transition-state theory on HSE06-D3(BJ)//r2SCAN+rVV10 predicts that the reaction O-SiHCl2* + H2O2 → O-SiCl2(OH)* + H2O (oxidant's insertion; following O-H* + SiHCl3 → O-SiHCl2* + HCl; the grafted Si is bonded to one O of the surface) on OH-terminated α-cristobalite SiO₂(101) with 4.9 OH nm⁻² as single silanols (1.63 nm² cell) (remark: not checked against measurements; a lower path may exist) has a log_10 r for barrier crossing from the gas phase (r in s⁻¹ per unoccupied site, p = 1 Torr, T = 100 °C) of -7.4, a log_10 r for barrier crossing from the gas phase (r in s⁻¹ per unoccupied site, p = 1 Torr, T = 200 °C) of -5.7, a log_10 r for barrier crossing from the gas phase (r in s⁻¹ per unoccupied site, p = 1 Torr, T = 300 °C) of -4.5, a log_10 r for barrier crossing from the gas phase (r in s⁻¹ per unoccupied site, p = 1 Torr, T = 400 °C) of -3.7, a log_10 k(100 °C) for barrier crossing by the adsorbed reactant (k in s⁻¹) of -4.6 and a log_10 k(200 °C) for barrier crossing by the adsorbed reactant (k in s⁻¹) of -1.2. r²SCAN predicts that P on N's site next to a vacancy of Ga in wurtzite GaN in P63mc (charge -3, Cs symmetry, local vibrational mode: the highest of 3, in a phonon gap) (remark: its lab check passed, but had no case like this) has an ω_harm of 433 cm^-1. r2SCAN on HSE06 geometries predicts that Ga on As's site next to O on As's site in zinc-blende GaAs in F-43m (charge 0, spin 1/2, about C1 symmetry, nucleus: Ga with 1 Ga at 2.37 Å and 3 As at 2.46 to 2.48 Å, 2.37 Å from the atom with the most spin) (remark: rough, as it's sensitive to the k-mesh; the isotropic part lacks core polarization; in a test radical the isotropic part was over 25% off the all-electron value) has a ⁶⁹Ga isotropic hyperfine coupling of -44.4 MHz and a b(⁶⁹Ga) (axial hf term, A∥ = a + 2b) of -1.06 MHz. HSE06 predicts that an O vacancy with added H near the interface of amorphous ZrO2 on amorphous Al2O3 (0.1 Å into the amorphous Al2O3 from interface 1) (remark: one site in one model) has a net spin moment, q = 0 of 1 μ_B, a nearest-neighbor distance of the H atom, to Al, charge state 0 of 1.751 Å, a net atomic charge on the H atom from IAO population analysis, charge state 0 of -0.27 e and a maximum Hirshfeld spin moment on a single atom (Zr), charge state 0 of 0.43 μ_B. ωB97M-V//r2SCAN+rVV10 predicts that adsorbed SiH₃(NiPr₂) on a bare β-Si₃N₄ (0001) surface (coverage 0.67 per nm², intact) (remark: not checked against measurements; the surface is metastable, as it has a lower form; at best metastable, as a reacted form is lower in r2SCAN+rVV10) has a binding energy to the surface (negative if bound) of -1.79 eV. DD-PBE0 on HSE06 geometries predicts that F on O's site next to Y on Hf's site in HfZrO4 in Pc (polar orthorhombic phase, Hf and Zr in alternate (001) planes, charge -1, spin 1/2, on the O site with 1 Hf and 2 Zr at a mean 2.11 Å, about C1 symmetry, nucleus: O with 2 Zr at 2.14 to 2.17 Å and 2 Hf at 2.14 to 2.19 Å, 2.17 Å from the atom with the most spin) (remark: this charge is never the stable one) has a ¹⁷O isotropic hyperfine coupling constant of -2.60 MHz, an anisotropic part b of the ¹⁷O hyperfine interaction (A∥ = a_iso + 2b) of -6.85 MHz, a nuclear quadrupole coupling constant of ¹⁷O of -0.75 MHz and a Voronoi spin population of the atom of 0.084 electrons. RPBE on rescaled rev-vdW-DF2 geometries gives Rh substituting for one Ir atom at a depth of 0.3 Å in Al/Ir-terminated IrAl(110) (remark: the same calculation in rev-vdW-DF2 missed its lab check on pure metals) an E_f(Rh_Ir) with respect to solid Rh and Ir of -0.27 eV and a solute segregation energy (zero at the corresponding site 4.4 Å deep, negative where this site is more stable) of -0.02 eV. harmonic transition-state theory on RPBE//rev-vdW-DF2 gives the reaction Ru(C6H6)(chd)* → Ru(cyclo[CH2CHCHCHCHCH])(C6H6)* + H* on Al-terminated RuAl(100) precovered with 1.9 CH3CH(CH2)CH3 per nm² (1.61 nm² cell, chd: 1,3-cyclohexadiene) (remark: may be too fast, as any rise to the separated fragments isn't counted) a base-10 logarithm of the reaction probability per incident gas molecule at 300 °C, if not blocked by the layer of -21.1. DD-r2SCAN gives Sn-site Ir in rutile SnO₂ (net spin 2 μB at charge +1 and 1 μB at charge 0) (remark: such values missed their lab check) an emission linewidth at 0 K for electron capture by the +1 charge state of 0.50 eV and a luminescence band width at 0 K for capture of a hole by the defect with charge 0 of 0.50 eV. PBEsol ΔSCF on r2SCAN geometries gives a pair made of a B-on-N antisite and B-site Mg in h-BN in P6₃/mmc, No. 194 (at the measured lattice, charge -1, atom: N with 2 B at 1.39 to 1.40 Å and 1 Mg at 1.93 Å, 1.6 Å from the defect) (remark: such values missed their lab check) a N 1s core-level shift (CLS) referenced to the ideal bulk crystal of -2.78 eV. rev-vdW-DF2 predicts that SiH₃SiH₂SiH₂ on Si-terminated CoSi₂(111) pre-covered with 3.4 EtCp nm⁻² (1.49 nm² cell) (remark: this method missed its lab check on clean surfaces; the layer has a lower arrangement that the search missed) has a formation energy ΔEf with respect to gaseous SiH₄ and H₂ of 0.22 eV. HISS predicts that a Ga vacancy with added 3 H near the interface of Al2O3 on As-terminated In0.5Ga0.5As(001) (5.4 Å into the In0.5Ga0.5As from interface 1, the upper As-terminated (001) face of In0.5Ga0.5As against Al2O3) (remark: one site in one model; shallow levels aren't counted) has a stable charge state for EF from EV to EC in In₀.₅Ga₀.₅As of 0.00 e. HSE06 on r2SCAN geometries gives an O atom (bonded to 4 In; 3.23 Å from the defect) at an O vacancy (charge +2; the missing O was bonded to 2 In and 1 Zn; nearest metals Zn at 2.3 Å, In at 2.3 Å, In at 2.5 Å, Zn at 3.0 Å and Zn at 3.1 Å) in a-In-Zn-O (cation ratio In:Zn = 5:1) (remark: such values missed their lab check; a learned potential made the glass) an electric quadrupole coupling constant C_Q of the O-17 nucleus of -2.52 MHz. HSE06 on r2SCAN geometries predicts that an In atom (neighbours O at 2.01, 2.09, 2.13, 2.14 and 2.32 Å; nearest metal In at 3.13 Å; 2.61 Å from the defect) at interstitial H (charge +1; as a hydroxyl; nearest metals Zn at 2.6 Å, In at 2.6 Å, In at 2.7 Å, In at 2.7 Å and In at 2.8 Å) in amorphous multicomponent oxide with In, Ga and Zn cations in a mole ratio of 5:1:3 (remark: such values missed their lab check, which had only other elements; a learned potential made the glass) has a C_Q(¹¹⁵In) of 255 MHz and a quadrupole asymmetry parameter η of 0.89. rev-vdW-DF2 gives the reaction Cu(hfac)(vtms)* → Cu(CF3C(O)CC(CF3)O)(vtms)* + H* on Al-terminated θ-CuAl2(001) precovered with 21.9 Cu per nm² (1.83 nm² cell, hfac: hexafluoroacetylacetonate, vtms: vinyltrimethylsilane, SiC5H12) (remark: this method missed its lab check on clean surfaces' barriers; the surface itself rearranges; counts from the reactant's rearranged layer; the top may be too high, as its layer is in a higher form than the reactant's; the layer is metastable) a transition-state energy referenced to the vapor-phase reactant of -0.38 eV. HSE06 ΔSCF on r2SCAN+rVV10 geometries predicts that a C atom (bonded to 3 H and Al; one of 2 alike) of intact adsorbed AlMe3 on F-terminated m-HfO₂(1̄11) (18.3 F nm⁻²) (coverage 0.76 per nm²) (remark: its lab check passed, but had no case like this; the surface is metastable, as it has a lower form; partly dissociated, with a bond stretched by over 18%; at best metastable, as a reacted form is lower; a bond of the surface opens) has a BE(C 1s) relative to E_vac of the surface prior to adsorption (single-line experimental calibration) of 289.74 eV. B3LYP-D4/C-PCM predicts that the second intermediate in the aqueous oxidation of the Si-Si bond of Si(OH)2-Si on an edge of a ten-atom cage cut from silicon and capped with H, as on a (100) face (a cluster model of silicon) by H2O2 with F⁻ (3 further explicit waters, etchant at 1 mol/L, its parts already together, multistep oxidation; at this point: with the bond broken and a new group on the center) has a Si–Si distance to the leaving group of 4.310 Å, a new Si–F bond length of 1.626 Å and an angle between the newly formed bond and the leaving-group bond of 136 deg. PBEsol on HSE06 geometries gives Zn-site Mn in B4 ZnO (charge 0, spin 5/2, about C3v symmetry, nucleus: O with 3 Zn at 1.96 to 1.97 Å and 1 Mn at 2.03 Å, 2.03 Å from the atom with the most spin, mean of 3 alike) a ¹⁷O isotropic hyperfine coupling constant of -6.57 MHz, an anisotropic part b of the ¹⁷O hyperfine interaction (A∥ = a_iso + 2b) of -0.62 MHz, a nuclear quadrupole coupling constant of ¹⁷O of 1.20 MHz and a Voronoi spin population of the atom of 0.093 electrons. LC-ωPBE-D3(BJ)/SMD//B3LYP-D4 gives Si–Ge bond cleavage in Si(OH)₂F-GeH₃ (a cluster model of SiGe) by HF₂⁻ in aqueous solution (3 further explicit waters, etchant at 1 mol/L, associative path) (remark: this method missed its lab check; the change with temperature is unreliable; ωB97M-V's barriers for Ge and SiGe are far above those from measured etch rates) a log10 of the pseudo-first-order Eyring rate constant per bond in s⁻¹ at 80 °C and 1 mol/L etchant of 1.2. r²SCAN predicts that Ni solute at the Σ5 (210)[001] STGB in bcc Mo (1.13 solute atoms per nm²) (remark: this method missed its lab check) has a ΔE_seg of the lowest-energy segregation site vs. the most stable bulk Mo site (negative = favourable) of -1.54 eV. rev-vdW-DF2 gives the band of the bend of CH bonded to two C and Co (mixed with the C-C stretch of CH bonded to two C and Co; the highest in wavenumber of 6 such; 2 modes per cell) at the reacting site after the step CoCp(CO)2 → Co(C5H5)(CO)* + CO* on bare Ru(0001) (1.0 nm² cell) (remark: such values missed their lab check in r2SCAN+rVV10; the product may have lower forms) an intensity-weighted centroid of the harmonic frequencies of 1400 cm^-1. PBEsol gives Bi_3/RuO₂(110) (clean surface) (lowest heaped or upright form) (remark: the slab's magnetism may be an artefact) a r_min(Bi-Bi) within the cluster of 2.88 Å, a d_min to surface O of 2.25 Å, a Bader net charge on the supported cluster (positive = electron-deficient) of 1.06 e, a net Hirshfeld spin moment of the cluster of 0.0 μ_B and a cluster–support adhesion energy, E_adh (gas-phase cluster fixed in the adsorbed geometry as reference, positive for binding) of 2.91 eV. r2SCAN+rVV10 predicts that an O vacancy with added 2 F near the interface of amorphous Al2O3 on monolayer WSe2 (1.7 Å into the amorphous Al2O3 from interface 1) (remark: one site in one model; not checked against measurements) has a passivation ΔE referenced to molecular F₂, midgap Fermi level of single-layer WSe₂, negative if exothermic of -10.19 eV and a passivation reaction energy (negative if exothermic) from 2 HF, releasing H2 (Fermi level at mid-gap of monolayer WSe2) of -4.56 eV. r2SCAN+rVV10 predicts that a freestanding (011)-oriented ZrO₂ thin film 8 cation layers thick, cut from the ferroelectric orthorhombic Pca2_1 phase (polar axis c, 1×2 cell, with 1 × (F⁻ added on the positive face and O replaced by F on the negative face) per 76 Å² cell) (remark: not checked against measurements; includes the effect of the field from its faces' net charge; it may have no barrier to the lower form; only metastable) has an E_rel with respect to the lowest minimum located for this film of 1 meV per cation. PBEsol ΔSCF on r2SCAN+rVV10 geometries predicts that an O atom (in C2H3O2; bonded to C, and to Al of the surface) of reacted acetic acid (split into C2H3O2 (on Al) and H (on O)) on AlN(0001), with OH on three in four of the top Al atoms and H2O on the rest (coverage 1.00 per nm²) (remark: not checked against measurements; the slab has an unscreened polarization field; the surface is metastable, as it has a lower form; other products may be lower) has a ΔBE(O 1s) vs. O bonded to C in AcOH(g) of -0.97 eV. PBEsol on r2SCAN geometries predicts that an extra Zr atom in hydrogenated amorphous silicon carbonitride (SiCN:H) with 39% H (charge 0, mean over cells' lowest sites) (remark: not checked against measurements; the glass is a bond-switching model) has a solution energy with bulk zirconium as the reference state of 0.26 eV and a solution energy relative to an isolated Zr atom of -6.52 eV. r2SCAN on PBEsol geometries gives substitutional Rh (Ir site) at the 1/2⟨110⟩ dislocation of edge character in cubic Ir in Fm3̄m, No. 225 (Burgers vector 1/2⟨110⟩, line along ⟨112⟩, glide plane (111), one defect per 9.4 Å of line) (remark: this method missed its lab check in other metals) a defect–dislocation binding energy, positive for attraction of 0.11 eV. HSE06 gives silicon on the titanium site in an amorphous HfO₂/amorphous SiO₂ stack between TiN(001) electrodes with 1.7 excess oxygen atoms per nm² (in the electrode's outer plane at interface 1 (with the amorphous HfO2), at a site bonded to 5 N + 1 O, 8.6×10¹³ per cm²) (remark: one site in one model; only its sign was checked against measurements) a change in n-type Schottky barrier height, ΔSBH_n (positive with rising EWF) of -0.10 eV. r2SCAN on HSE06 geometries gives Ga-site Ir in beta-Ga₂O₃ (charge +1, spin 1/2, on the Ga site with 6 O at a mean 2.00 Å, about Cs symmetry, nucleus: Ir with 6 O at 1.95 to 2.04 Å, part of the defect and with the most spin) a Voronoi spin population of the atom of 0.659 electrons. r2SCAN ΔSCF on r2SCAN+rVV10 geometries gives a surface Cu atom (bonded to 9 Cu, and to Cl of the adsorbate; level with the adsorbate-free surface's top heavy atom; one of 9 alike) beside reacted BiCl3 (split into Bi (on Cu) and 3 × Cl (on Cu)) on bare Cu(111) (coverage 1.14 per nm²) (remark: its lab check passed, but had no case like this; other products may be lower) a Cu 2p3/2 binding energy (referenced to the Fermi level, calibrated to one measured line) of 932.65 eV, a Cu 2p3/2 relative binding energy (substrate line set to zero) of -0.16 eV, an initial-state component of the Cu 2p3/2 binding energy shift with respect to the substrate line of -0.35 eV and a Cu 2p3/2 final-state shift vs. the substrate line of 0.19 eV. HSE06 gives a Si atom (bonded to 3 O at 1.62 to 1.65 Å; 1.9 Å from the defect's centre; 6.4 Å into the amorphous SiO2 from the other interface) at an O vacancy (charge +1; spin moment 1 μB; 5.9 Å into the amorphous SiO2 from the interface) in a stack of a-Al₂O₃ on a-SiO₂ (remark: one small model of the interface) a ground-state Si partial charge from intrinsic atomic orbitals of 1.39 e. rev-vdW-DF2 gives SiH₂SiH₂ on a ScSi(010) surface terminated by both Sc and Si atoms (indexed with c < a < b) (remark: this method missed its lab check) a formation energy ΔEf with respect to gaseous SiH₄ and H₂ of -1.57 eV.